Computed values

Formula  Case  Method  Remark  IR intensity per cell with the field normal to the surface [km/mol]
low-cristobalite SiO₂(101) (single-silanol coverage: 4.9 nm⁻²)  band of the bend of OH bonded to Si (mixed with the Si-O stretch of OH bonded to Si; one mode per cell) at the reacting site before the step O-HfCl3* + MeOH → O-HfCl2(OMe)* + HCl (earlier: HfCl4 binds at O-H and loses Cl as HCl), lateral cell size 1.6 nm²  PBEsol  not checked against measurements  50